crystal	space group	system	theory	remark	result	experimental value
CaPt2Ga2	P4/nmm	neutral Ca vacancy, 30-atom cell, from the pure elements	PET-OMat-S (machine-learned potential)	-	formation energy 2.99 eV	-
Pd₅Rh	Cmmm, #65	-	GGA-PBEsol	-	DOS near EF (about ±0.2 eV) 2.030 states/eV per atom	-
ZnCu₃Ca₂Ge₄	P4̄m2, #115	neutral Ca self-interstitial (Caᵢ), 30 atoms per supercell, pure elements as reference	BEEF-vdW	doubtful: it includes the strain energy of another functional's geometry	formation energy 3.26 eV	-
TaCsP₂O₈	C2/m, #12	neutral Cs vacancy (V_Cs), supercell of 48 atoms	GGA-PBEsol	-	max. atomic spin moment ms 0.065 μ_B	-
La2ScGe2	-	(100) film, about 8 Å thick (on the ordered crystal's own axes)	MS0	-	workfunction 2.44 eV	-
geikielite (TiMgO₃)	R3̄, #148	Cu dopant on a Ti site (Cu_Ti), 1/14 substitution	r²SCAN+D3(BJ)-ATM	-	total magnetic moment per cell 1 μ_B; max. atomic spin moment ms 0.556 μ_B	-
ordered Ge₀.₁₂₅Si₀.₈₇₅	P4̄m2, #115	-	HSE	-	calculated widest DOS gap near the Fermi level EF 1.092 eV; calculated HOMO-LUMO energy gap ΔEHL 1.092 eV	-
CdI₂	P3̄m1, #164	two-dimensional (2D) nanosheet, thickness 1 layer	r²SCAN+D3(BJ)	-	cleaving energy 0.20 J m-2	-
Cu₇Ge	Immm, #71	-	vdW-DF2	-	DOS near EF (about ±0.4 eV) 0.280 states/eV per atom	-
CoCa₂C	I4̄2d, #122	Ti dopant on a Ca site (Ti_Ca), 1/12 substitution	GGA-PBEsol	-	DOS near EF (about ±0.4 eV) 0.639 states/eV per atom	-
ZnCu₅Au₄	-	(100) thin film, thickness: approx. 13 Å, indexing: ordered cell, substitution: Pt for outermost Au	r²SCAN	-	workfunction 4.90 eV	-
Ti3TaRu4	P4/mmm	(110) surface, 4.3 Å film	HSE	doubtful	DOS near EF (about ±0.2 eV) 0.458 states/eV per atom	-
tetragonal WO₃	P4/nmm, #129	-	r²SCAN	doubtful: two programs disagree under PBEsol	reflectance at 589 nm 25.57 %; index of refraction at 589 nm 3.038; optical extinction coefficient at a wavelength of 589 nm 0.150; optical extinction coefficient at a wavelength of 193 nm 1.112	WO3 (P21/c): refractive index = 2.5 (single crystal, 298 K, mean of principal indices, modified Chaulnes method)
YNaO₂	C2/c, #15	neutral O vacancy (V_O) (6-fold site), supercell of 32 atoms	r²SCAN	-	average outward displacement of the defect's nearest neighbors 0.042 Å; displacement d_max of the most displaced host atom 0.064 Å	-
Sb₂Se₂Te	R3m, #160	-	r²SCAN+D3(BJ)-ATM	-	calculated widest DOS gap near the Fermi level EF 0.565 eV; calculated HOMO-LUMO energy gap ΔEHL 0.565 eV	-
kagome metal V₃KSb₅	-	Bi dopant on a Sb site (Bi_Sb) (6-fold site), 1/15 substitution	OFR2	-	ΔE_sub 0.68 eV	-
tetragonal MoSrO₄	-	-	r²SCAN0	-	calculated widest DOS gap near the Fermi level EF 6.262 eV; calculated HOMO-LUMO energy gap ΔEHL 6.262 eV	-
Ga₂PdY₂	C2/m, #12	-	GGA-PBEsol	-	DOS near EF (about ±0.2 eV) 0.726 states/eV per atom; isotropic shear modulus μ (Hill approximation) 36.96 GPa; Young's modulus E in the Hill approximation 97.36 GPa; Voigt-Reuss-Hill Poisson ratio ν_VRH 0.317; polycrystalline longitudinal elastic wave velocity vl 4.519 km/s; polycrystalline transverse sound velocity 2.338 km/s	-
Au₂Pd	R3̄m, #166	(101̄1) face, 8.6-Å-thick slab	r²SCAN	-	workfunction 5.06 eV	-
In₂AuNi	-	(112̄0) thin film, thickness ≈ 8 Å	GGA-PBEsol	-	workfunction 4.32 eV	-
Fe₄MoV₅	P4/mmm, #123	-	GGA-PBEsol	-	polycrystalline transverse sound velocity 3.119 km/s; θD^el 456.3 K	-
Cu₂AgPS₄	Pmn2₁, #31	Au dopant on a P site (Au_P), 1/4 substitution	r²SCAN	-	cell parameter a 7.587 Å; b 6.291 Å; unit-cell parameter c 6.309 Å; mean distance between the dopant and its 4 nearest neighbours 2.373 Å; volume change per atom 1.944 %	-
chalcopyrite MgGeAs₂	-	Co dopant on a Ge site (Co_Ge), 1/10 substitution	GGA-PBEsol	-	total magnetic moment per cell 1 μ_B; max. atomic spin moment ms 0.643 μ_B	-
Pt₆Y₂P	R3̄m, #166	(101̄1) face, 14.0-Å-thick slab	N12	-	DOS near EF (about ±0.2 eV) 0.383 states/eV per atom	-
ordered Ba₀.₅Ca₀.₅Mg₀.₅Zn₀.₅	F4̄3m, #216	neutral Mg-on-Ca antisite defect (Mg_Ca), 32 atoms per supercell, pure elements as reference	HSE	doubtful: it includes the strain energy of another functional's geometry	formation energy 0.35 eV	-
Cu₄Sc₃Si₄	C2/m, #12	-	r²SCAN+rVV10	-	DOS near EF (about ±0.4 eV) 0.235 states/eV per atom	-
ordered HgS₀.₄Te₀.₆	F222, #22	-	HSE	-	calculated HOMO-LUMO energy gap ΔEHL 0.045 eV	-
Ni₅Pt₃Ge₅Si₃	Cm, #8	neutral Ge vacancy (V_Ge) (site 2 of 4), 32 atoms per supercell, pure elements as reference	HSE	doubtful: it includes the strain energy of another functional's geometry	formation energy 1.66 eV	-
Fe₈TiSc₃	R3m, #160	neutral Sc vacancy (V_Sc) (next to 12 Fe, 1 Sc and 3 Ti), 36 atoms per supercell, pure elements as reference	PET-OMat-S (machine-learned potential)	-	formation energy 3.42 eV	-
HfV2Ga4	I4/mmm	-	GGA-PBEsol	-	DOS near EF (about ±0.4 eV) 0.464 states/eV per atom	-
GaTa₂C MAX phase	-	Ag dopant on a Ga site (Ag_Ga), 1/8 substitution	GGA-PBEsol	-	DOS near EF (about ±0.4 eV) 0.355 states/eV per atom	-
Sc2PdSi2	P4/mbm	(100) surface, 9.5 Å film	PET-OMAD-S (machine-learned potential)	-	surface energy per unit area 1.74 J m-2	-